First-principles data

Within DFT (PBEsol), a neutral Y monovacancy in Mg$_{3}$Y (Pm-3m) (32-atom cell, Y-rich) is found to have an E$_{form}$ of 1.79 eV. Within PET-OMat-S (machine-learned potential), a neutral Ca-on-Cu antisite in Ca4IrCu (C2/c) (24-atom cell, from the pure elements) is found to have an E$_{form}$ of 1.67 eV. Neutral Ni on the La site in La$_{2}$PdNi$_{3}$Ga$_{4}$ (P-4m2) (30-atom cell, from the pure elements) was studied in hybrid DFT (HSE06) (remark: doubtful: it includes the strain energy of another functional's geometry), where its E$_{form}$ equals 3.53 eV. Within hybrid DFT (HSE06), a neutral Hg self-interstitial in CdHgZn$_{3}$Te$_{5}$ (P1) (30-atom cell, from the pure elements) (remark: doubtful: it includes the strain energy of another functional's geometry) is found to have an E$_{form}$ of 2.05 eV. Within r2SCAN+rVV10, a neutral In monovacancy in CoIn$_{2}$O$_{4}$ (Fd-3m) (28-atom cell, from the pure elements) (remark: doubtful: it includes the strain energy of another functional's geometry) is found to have an E$_{form}$ of 4.91 eV. Within PBEsol+D3(BJ), a neutral Ga monovacancy (site 3 of 4) in HgGa$_{4}$As$_{4}$S (Cm) (30-atom cell, from the pure elements) (remark: doubtful: it includes the strain energy of another functional's geometry) is found to have an E$_{form}$ of 3.39 eV. Within SevenNet-0 (machine-learned potential), neutral Ag on the Pt site in Pt$_{2}$AgSn$_{4}$ (R-3m) (28-atom cell, from the pure elements) is found to have an E$_{form}$ of 1.49 eV. Within optB86b-vdW, a neutral Hf monovacancy in HfVCo$_{4}$ (F-43m) (24-atom cell, from the pure elements) (remark: doubtful: it includes the strain energy of another functional's geometry) is found to have an E$_{form}$ of 3.14 eV. A neutral V vacancy in VCo2Pt (P4/mmm) (32-atom cell, from the pure elements) was studied in DFT (r2SCAN) (remark: doubtful), where its E$_{form}$ equals 2.09 eV. Within DFT (PBEsol), a neutral Al monovacancy (site 2 of 2) in In$_{2}$GaAl$_{3}$Sb$_{6}$ (Pmm2) (48-atom cell, from the pure elements) (remark: doubtful) is found to have an E$_{form}$ of 2.07 eV. Within SCAN+rVV10, a neutral Rh monovacancy in ScRhNi$_{4}$ (F-43m) (24-atom cell, from the pure elements) (remark: doubtful: it includes the strain energy of another functional's geometry) is found to have an E$_{form}$ of 1.88 eV. Within DFT (r2SCAN), a neutral O monovacancy (site 7 of 9) in La$_{5}$LuO$_{9}$ (P3m1) (45-atom cell, from the pure elements) (remark: doubtful: it includes the strain energy of another functional's geometry) is found to have an E$_{form}$ of 6.88 eV. Neutral As on the P site (site 2 of 2) in Ga$_{4}$NP$_{2}$As (Pm) (32-atom cell, from the pure elements) was studied in PET-OMAD-S (machine-learned potential), where its E$_{form}$ equals 0.29 eV. Within OFR2, a neutral H monovacancy in CeC$_{3}$O$_{6}$H$_{3}$ (R3m) (26-atom cell, from the pure elements) (remark: doubtful: it includes the strain energy of another functional's geometry) is found to have an E$_{form}$ of 1.94 eV. A neutral Zr vacancy in HfZrV4 (F-43m) (24-atom cell, from the pure elements) was studied in DFT (PBEsol), where its E$_{form}$ equals 3.87 eV. A neutral Ba monovacancy (site 2 of 2) in Ba$_{3}$ScBi$_{2}$O$_{9}$ (P-3m1) (30-atom cell, from the pure elements) was studied in PET-OMAD-S (machine-learned potential), where its E$_{form}$ equals 7.23 eV. Within MACE-MPA-0 (machine-learned potential), a neutral Hf monovacancy in HfNiAuAl (P-3m1) (32-atom cell, from the pure elements) is found to have an E$_{form}$ of 3.24 eV. Within PET-OMat-S (machine-learned potential), a neutral P vacancy (4-fold site) in Y2MnNi4P3 (P-4m2) (40-atom cell, from the pure elements) is found to have an E$_{form}$ of 3.70 eV. Within PET-OMAD-S (machine-learned potential), neutral Mo on the W site in WMo$_{2}$C$_{3}$ (P-62m) (36-atom cell, from the pure elements) is found to have an E$_{form}$ of 0.04 eV. Within OFR2, neutral Pt on the Rh site in CdPtRh$_{2}$O$_{6}$ (Cmmm) (30-atom cell, from the pure elements) (remark: doubtful: it includes the strain energy of another functional's geometry) is found to have an E$_{form}$ of 0.61 eV. Within HSE06+D3(BJ), a neutral Sb vacancy (next to 1 Se and 5 Te) in Sb2SeTe2 (P-1) (30-atom cell, from the pure elements) (remark: doubtful: it includes the strain energy of another functional's geometry) is found to have an E$_{form}$ of 2.27 eV. Neutral W on the Nb site in TaNb$_{2}$W$_{4}$Mo (Pmmm) (32-atom cell, from the pure elements) was studied in hybrid DFT (HSE06) (remark: doubtful: it includes the strain energy of another functional's geometry), where its E$_{form}$ equals -0.02 eV. Within SevenNet-l3i5 (machine-learned potential), a neutral Sr monovacancy (next to 4 Rh and 4 Si) in Sr$_{2}$Rh$_{2}$GeSi (P4mm) (24-atom cell, from the pure elements) (remark: doubtful: it relaxed to a cell whose proportions differ from the given one's by over 8%) is found to have an E$_{form}$ of 1.47 eV. Neutral W on the Se site (site 5 of 6) in TaW$_{3}$S$_{2}$Se$_{6}$ (Pm) (24-atom cell, from the pure elements) was studied in hybrid DFT (HSE06) (remark: doubtful: it includes the strain energy of another functional's geometry), where its E$_{form}$ equals 5.92 eV. A neutral Tl vacancy (5-fold site) in Tl2Se2O5 (P1) (27-atom cell, from the pure elements) was studied in DFT (LDA) (remark: doubtful: it includes the strain energy of another functional's geometry), where its E$_{form}$ equals 2.27 eV. A neutral interstitial C atom in Ba$_{4}$CaSn$_{3}$O$_{12}$ (Im-3m) (40-atom cell, from the pure elements) was studied in OFR2 (remark: doubtful: it includes the strain energy of another functional's geometry), where its E$_{form}$ equals -4.29 eV. A neutral Mg monovacancy in Mg$_{3}$PdGa$_{2}$Al$_{3}$ (P31m) (27-atom cell, from the pure elements) was studied in DFT (r2SCAN), where its E$_{form}$ equals 1.46 eV. Within DFT (r2SCAN), a neutral Ge monovacancy (next to 4 Si) in SiGe (R3) (32-atom cell, Si-rich) is found to have an E$_{form}$ of 2.15 eV. Within DFT (PBEsol), a neutral interstitial H atom in InAl$_{3}$PAs$_{3}$ (P3m1) (48-atom cell, from the pure elements) is found to have an E$_{form}$ of 1.78 eV. A neutral Si vacancy (9-fold site) in LaNi6Si4 (P-6m2) (33-atom cell, from the pure elements) was studied in MACE-MPA-0 (machine-learned potential), where its E$_{form}$ equals 3.39 eV. Within DFT (LDA), neutral Pt on the Ge site (8-fold site) in Pt$_{6}$Ge$_{3}$Si (C2/m) (30-atom cell, from the pure elements) (remark: doubtful: it includes the strain energy of another functional's geometry) is found to have an E$_{form}$ of 0.64 eV. A neutral Ge monovacancy (site 1 of 2) in SnGe$_{3}$Se$_{8}$ (C2) (36-atom cell, from the pure elements) was studied in DFT (LDA) (remark: doubtful: it relaxed to a cell whose proportions differ from the given one's by over 8%), where its E$_{form}$ equals 2.43 eV.